Simulation summary

InGaSTe [R3m], two-dimensional crystal, 1L by HSE06+D3 → theoretical smallest direct gap 2.353 eV, hole mass (harmonic mean over directions) 0.206 m_e
CsAu₂F₇ [C2/c] by vdW-DF3-opt1 → theoretical smallest direct gap 2.072 eV
AuHS [Aem2] by HSE06+D3 → theoretical smallest direct gap 3.195 eV
(010)-oriented Pb₃SnSe₄ surface [C2/m], slab thickness = 4.3 Å by HISS+SOC → theoretical smallest direct gap 1.857 eV
Pb4SnSe5 [Immm], (100) surface, 8.6 Å film by HSE06 → theoretical smallest direct gap 1.618 eV
HgTeCl [P1̄], two-dimensional crystal, 1L by GW (G0W0@r²SCAN) → theoretical smallest direct gap 3.043 eV
(010)-oriented Y₂S₃ surface [Pnma], slab thickness = 7.7 Å by PBEsol → theoretical smallest direct gap 1.867 eV [measured: bulk Y2S3 (monoclinic, P21/m): band gap = 2.58 eV]
KAuTe2 [P4/mbm] by PBEsol → theoretical smallest direct gap 0.903 eV
In₂ZrI₆ [R3̄], two-dimensional crystal, layer count 3 by HSE06 → theoretical smallest direct gap 2.003 eV
(010)-oriented Mg₂AgInS₄ surface [Cm], slab thickness = 6.1 Å by r²SCAN+D4 → theoretical smallest direct gap 1.409 eV
NaAlSe2 [C2/m] by HISS → theoretical smallest direct gap 4.041 eV
(110)-oriented In₂Ti₂O₇ surface [C2/m], slab thickness = 10.4 Å by MS-B86bl → theoretical smallest direct gap 3.334 eV